Simulation summary

With CCSD(T)//ωB97X-D3(BJ), we obtain for the gas-phase dissociative electron attachment e⁻ + MnO(OH) → MnO⁻ + OH (remark: not checked against measurements; spin-contaminated) an Eth (thermochemical, 0 K) of 2.37 eV. Calculations on the gas-phase ion-pair formation e⁻ + RuMeCl → RuCl⁺ + CH3⁻ + e⁻ with ωB97M-V//ωB97X-D3(BJ) (remark: not checked against measurements; a ground state's spin is unsure) yield an Eth (thermochemical, 0 K) of 10.31 eV. With ωB97M-V//ωB97X-D3(BJ), we obtain for the reaction ScCl₃(g) + e⁻ → ScCl₂⁻(g) + Cl(g) (remark: not checked against measurements) an Eth (thermochemical, 0 K) of 3.53 eV. With ωB97M-V//ωB97X-D3(BJ), we obtain for the AlH₂ + H⁻ channel of DEA to gaseous AlH₃ (remark: not checked against measurements) an Eth (thermochemical, 0 K) of 2.88 eV. With CCSD(T)//ωB97X-D3(BJ), we obtain for the reaction CrOCl(g) + e⁻ → CrCl⁺(g) + O⁻(g) + e⁻ (remark: not checked against measurements; some of this molecule's thresholds have a large triples correction) an Eth (thermochemical, 0 K) of 12.00 eV. With B2GP-PLYP-D3(BJ)//ωB97X-D3(BJ), we obtain for the gas-phase dissociative electron attachment e⁻ + WS3 → WS2⁻ + S (remark: not checked against measurements) an Eth (thermochemical, 0 K) of 2.86 eV. Calculations on the RuCl₂Br + Br⁻ channel of DEA to gaseous RuCl₂Br₂ with B2GP-PLYP-D3(BJ)//ωB97X-D3(BJ) (remark: not checked against measurements) yield an Eth (thermochemical, 0 K) of -0.98 eV. With B2GP-PLYP-D3(BJ)//ωB97X-D3(BJ), we obtain for dissociative electron attachment to gas-phase NbH yielding H⁻ and Nb (remark: not checked against measurements) an Eth (thermochemical, 0 K) of 2.15 eV. With PBE0-D3(BJ)//ωB97X-D3(BJ), we obtain for the reaction CrO₂F(g) + e⁻ → CrO₂⁻(g) + F(g) (remark: not checked against measurements; the double hybrid and the other functionals disagree) an Eth (thermochemical, 0 K) of 2.23 eV. Calculations on the gas-phase dissociative electron attachment e⁻ + FeCpCl → FeCp + Cl⁻ with r2SCAN-D4//ωB97X-D3(BJ) (remark: not checked against measurements; a ground state's spin is unsure) yield an Eth (thermochemical, 0 K) of 1.22 eV. Calculations on the process TaOI₂(g) + e⁻ → TaOI(g) + I⁺(g) + 2e⁻ with PBE0-D3(BJ)//ωB97X-D3(BJ) (remark: not checked against measurements; includes a large, rough spin-orbit shift; a ground state's spin is unsure) yield an Eth (thermochemical, 0 K) of 14.13 eV. Calculations on the gas-phase dissociative electron attachment e⁻ + AlCl(NMe3) → Al(NMe3) + Cl⁻ with CCSD(T)//ωB97X-D3(BJ) (remark: not checked against measurements) yield an Eth (thermochemical, 0 K) of 1.64 eV. With B2GP-PLYP-D3(BJ)//ωB97X-D3(BJ), we obtain for the gas-phase dissociative ionization e⁻ + TiH(NHMe)3 → Ti(NHMe)3⁺ + H + 2 e⁻ (remark: not checked against measurements) an Eth (thermochemical, 0 K) of 8.41 eV. With ωB97M-V//ωB97X-D3(BJ), we obtain for the reaction SbH₂Br(g) + e⁻ → SbHBr⁺(g) + H⁻(g) + e⁻ (remark: not checked against measurements) an Eth (thermochemical, 0 K) of 10.24 eV. With B2GP-PLYP-D3(BJ)//ωB97X-D3(BJ), we obtain for the gas-phase dissociative ionization e⁻ + Mo(NtBu)(NMe2) → Mo(NMe2)⁺ + NtBu + 2 e⁻ (remark: not checked against measurements) an Eth (thermochemical, 0 K) of 11.21 eV. Calculations on the gas-phase dissociative electron attachment e⁻ + W(NtBu)2(NMe2)2 → W(NtBu)(NMe2)2 + NtBu⁻ with PBE0-D3(BJ)//ωB97X-D3(BJ) (remark: not checked against measurements) yield an Eth (thermochemical, 0 K) of 5.21 eV.